Simulation summary

formula	space group	system	theory	strain energy per atom [meV/atom]	average of the two in-plane principal stresses (tension taken as positive) [GPa]
RuIrNi2Al4	Pmm2	+0.75% biaxial strain in the (001) plane	PBEsol	1.667	2.793